First-principles data

When a titanium aluminide(10-11) slab [R-3m, No. 166] (10.0 Å thick) is calculated with v2-sregTM, the calculated bandgap is 0.00 eV. In the lab, bulk TiAl (phase not stated) shows a band gap of 0 eV (metallic, no gap).

We ran r2SCAN+D4 on Zn2SeTe [Cm] and found that its calculated bandgap is 1.50 eV. When ZnSe0.5Te0.5 (alloy, F-43m) is measured, the band gap is 2.3 eV.

When In4AlP4Sb [I-4m2] is calculated with GGA-PBEsol, the calculated bandgap is 0.28 eV.

We ran HSE06 hybrid DFT on the Pt-Al-Ga compound PtAl4Ga [P4/mmm, No. 123] and found that its calculated bandgap is 0.00 eV.

We ran HSE06 hybrid DFT on MgZn2Cd3SeSTe4 [Cm] and found that its calculated bandgap is 1.67 eV.

We ran HSE03 on the (110) surface of YHf4Ru5 [P4/mmm] (6.9 Å film) and found that its calculated bandgap is 0.00 eV.

When Mg2Cd4S2TeSe3 [C2, No. 5] is calculated with HSE06 hybrid DFT, the calculated bandgap is 0.79 eV.

When Fe3S4 [C2/m] is calculated with PBEsol+DMFT, the calculated bandgap is 0.00 eV.